Calculations on Ca1 Cl6 Pb1 Zn1 (space group P-31c) with r2SCAN+rVV10 yield a V_zz(Zn) of -0.179 ×10²¹ V/m², a Zn quadrupolar asymmetry parameter η_Q of 0.00, a Zn quadrupolar coupling constant C_Q (absolute value) of 0.527 MHz, a highest ν_NQR(Zn) of 0.158 MHz, a V_zz(Cl) of 8.40 ×10²¹ V/m² and a Cl quadrupolar asymmetry parameter η_Q of 0.83. With r²SCAN, we obtain for La3 Ni8 Sr1 (space group R3m) a plasma frequency ω_p of 2.92 eV, a root-mean-square Fermi velocity of 2.91 ×10⁵ m/s, a figure of merit ρ_0λ of 18.1 ×10⁻¹⁶ Ω m², a lowest plasma frequency ω_p of 2.88 eV, a maximum Drude plasma frequency of 2.99 eV and a resistivity scaling figure of merit ρλ for the best axis of 17.3 ×10⁻¹⁶ Ω m². With r²SCAN, we obtain for HfMnZn4 (space group F-43m) a d ln M/d ln V of 1.00 and a bulk modulus of 105 GPa. With r2SCAN+rVV10, we obtain for Br1 Cl5 Rb2 Si1 (space group I4mm) an energy separation between the two highest valence bands of 0.00 eV. Calculations on Al1 Br1 Te1 (space group C2/m) with r2SCAN+rVV10 yield an electron effective mass along b of 0.14 mₑ, a m_e* (20° from [001]) of 0.93 mₑ and an electron mass in a direction 20° away from the perpendicular to the b–c plane of 5.2 mₑ. With r²SCAN, we obtain for Ba2MgPd4In3 (space group P-4m2) a free-carrier plasma energy without interband screening of 4.39 eV, a minimum unscreened plasma energy over polarizations of 3.68 eV, a lowest bulk plasmon energy of 9.47 eV, a plasmonic quality factor −ε_1/ε_2 at 633 nm of 0.93, a solar absorptance α_s (opaque) of 34 % and a VLT (10 nm film) of 45 %. Calculations on Sr2CuAsP (space group Pmmn) with r2SCAN+rVV10 yield a stiffness coefficient c11 of 109 GPa, a stiffness coefficient c12 of 25.4 GPa, a stiffness coefficient c13 of 31.7 GPa, a stiffness coefficient c22 of 101 GPa, a stiffness coefficient c23 of 31.4 GPa and a stiffness coefficient c33 of 107 GPa. Calculations on Br6 I2 Li1 Rb1 (space group P1) with r2SCAN+rVV10 yield a minimum lithium–bromine bond distance d_min of 2.57 Å, a minimum iodine–bromine bond distance d_min of 2.68 Å and a minimum rubidium–bromine bond distance d_min of 3.36 Å. Calculations on C4H18N2O9P2 (space group P-1) with r2SCAN+rVV10 yield an effective hole mass along a direction 9° from the a axis of 6.1 mₑ and an effective hole mass along a direction tilted 6° from the c axis of 14 mₑ. With r²SCAN, we obtain for Nb3 Ta2 W2 (space group C2/m) a color coordinate L* of 79, a CIELAB a* of 1, a CIELAB b* (+ yellow, − blue) of 1 and a metric chroma C*_ab of 2. Calculations on zinc gallate (space group Imma) with r²SCAN yield a Pugh's ratio B/G of 2.34, a longitudinal sound velocity of 7.20 km/s, a transverse acoustic velocity of 3.76 km/s, a mean acoustic wave velocity of 4.20 km/s, a Debye characteristic temperature of 576 K and an amorphous limit of the lattice thermal conductivity of 1.7 W/mK. Calculations on CsNdSnS4 (space group P21/m) with r2SCAN+rVV10 shifted to the HSE06 gap yield a refractive index (589 nm, 35° from c) of 2.25, a b-axis refractive index at 589 nm of 2.28 and a n(589 nm) at 17° from the a axis of 2.37.